Simulation summary

Within r2SCAN+U, MnSi(BO3)2 (R-3) is found to have a formation energy of -2.6 eV/atom. Within PBE, UB4 (P4/mbm) is found to have a formation energy of -0.5 eV/atom. In experiments on it, the formation enthalpy is -58.7 kcal/mol, or -0.509 eV/atom (298 K). Within PBE, ZrSi3C4 (P3m1) is found to have a formation energy of -0.1 eV/atom. Within r2SCAN+U, CsFeF6 (R-3) is found to have a formation energy of -2.3 eV/atom. Within r2SCAN, Co2Mn3CrO8 (R-3m) is found to have a formation energy of -1.9 eV/atom. Within r2SCAN+rVV10, ArCr2CF2 (P-3m1) is found to have a formation energy of -1.3 eV/atom. SrCo2Ga2 (I4/mmm) was studied in r2SCAN, where its formation energy equals -0.2 eV/atom. Within r2SCAN+U, Tl4Ba3V4O15 (R-3m) is found to have a formation energy of -2.4 eV/atom. RbMn2CuP2 (I4/mmm) was studied in r2SCAN, where its formation energy equals -0.5 eV/atom. NaZnBO3 (C2/c) was studied in HSE06, where its formation energy equals -2.0 eV/atom. silver indium diselenide (R-3m) was studied in PBE, where its formation energy equals -0.3 eV/atom. Experiment gives AgInSe2 (I-42d) a formation enthalpy of -241.8 kJ/mol. Within r2SCAN, Cu2MoO5 (Cm) is found to have a formation energy of -1.3 eV/atom.